DFT results

Ba3YIn2O4 (P2_1/m, monoclinic); a learned potential, harmonic, on a structure that the potential relaxed and DFT didn't; lowest zone-center optical phonon frequency (MLIP, imaginary shown as negative): 31 cm-1; highest zone-centre mode wavenumber from an ML force field neglecting LO/TO splitting: 606 cm-1; lowest vibrational wavenumber among modes that double the unit cell (machine-learned force field, negative when imaginary): -20 cm-1; imaginary soft-mode frequency from an ML potential (most negative value, 0 if none): -20 cm-1; MLIP maximum phonon frequency: 696 cm-1
TlAg31S16 (Imm2, orthorhombic); a learned potential, harmonic, on a structure that the potential relaxed and DFT didn't; lowest zone-center optical phonon frequency (MLIP, imaginary shown as negative): -16 cm-1; highest zone-centre mode wavenumber from an ML force field neglecting LO/TO splitting: 338 cm-1; lowest vibrational wavenumber among modes that double the unit cell (machine-learned force field, negative when imaginary): -14 cm-1; imaginary soft-mode frequency from an ML potential (most negative value, 0 if none): -16 cm-1; MLIP maximum phonon frequency: 340 cm-1